Simulation summary

## tetragonal Ni₂PtCoSi₄ [I4mm], fixed CoPtNi₂Al₄ cell
GGA-PBEsol results
bulk modulus B0: 150 GPa

## rhombohedral MoCr₄ [R3̄m]
PET-OMat-S (machine-learned potential) results
bulk modulus B0: 212 GPa

## cubic AuRuSc₂ [Fm3̄m]
vdW-DF-C09 results
bulk modulus B0: 152 GPa

## rhombohedral CrMn₂GeS₆ [R3]
MACE-MPA-0 (machine-learned potential) results
bulk modulus B0: 61 GPa

## tetragonal Mg₂CdTi [P4/mmm]
BEEF-vdW results
remark: doubtful: differences from other cells or methods may come from unequal k-meshes, smearings or other settings
bulk modulus B0: 59 GPa

## triclinic HfTe₂I₂ [P1̄]
PET-MAD-S 1.6+D3(BJ) (machine-learned potential) results
bulk modulus B0: 20 GPa

## monoclinic Zn₄CuAg [C2/m]
r²SCAN results
bulk modulus B0: 112 GPa

## tetragonal B₂PSb [I4̄2d]
r²SCAN results
bulk modulus B0: 135 GPa

## monoclinic SnPbCdMgTe₄ [P2/m]
MACE-MPA-0 (machine-learned potential) results
bulk modulus B0: 42 GPa

## tetragonal AgAu₅Sb [P4/mmm]
PET-OMat-S (machine-learned potential) results
bulk modulus B0: 96 GPa

## trigonal SiGe [P3m1]
GFN1-xTB (tight binding) results
bulk modulus B0: 76 GPa

## AlB4P3As2 [R3m]
PET-MAD-S 1.6 (machine-learned potential) results
bulk modulus B0: 122 GPa

## BaScSnF [P4/nmm]
vdW-DF3-opt2 results
bulk modulus B0: 40 GPa

## cubic Sc₄As₃N [Pm3̄m]
PET-OMat-S (machine-learned potential) results
bulk modulus B0: 90 GPa

## 211 MAX phase AlTa₂C
r²SCAN results
bulk modulus B0: 208 GPa
observed: bulk modulus = 251 GPa (MAX phase)

## trigonal PtIr₂ [P3̄m1]
r²SCAN results
bulk modulus B0: 326 GPa

## tetragonal AlRu₅W₄ [P4/mmm]
PET-OMat-S (machine-learned potential) results
bulk modulus B0: 273 GPa

## rhombohedral PdNa₂Br₆ [R3̄]
r²SCAN+D3(BJ) results
bulk modulus B0: 18 GPa

## tetragonal CoUPbBaO₆ [P4/nmm]
GGA-PBEsol results
bulk modulus B0: 115 GPa

## Cd5HgS3Te3 [Cm]
Stillinger-Weber (force field) results
bulk modulus B0: 50 GPa

## tetragonal Ag₄SrGe₃ [P4/mmm]
r²SCAN results
bulk modulus B0: 73 GPa

## TiRhCoCu [F-43m]
GGA-PBEsol results
bulk modulus B0: 210 GPa

## trigonal Al₂Au₃PdCa₂ [P3m1]
r²SCAN results
bulk modulus B0: 60 GPa

## orthorhombic RhHf₃ [Cmcm]
r²SCAN results
bulk modulus B0: 135 GPa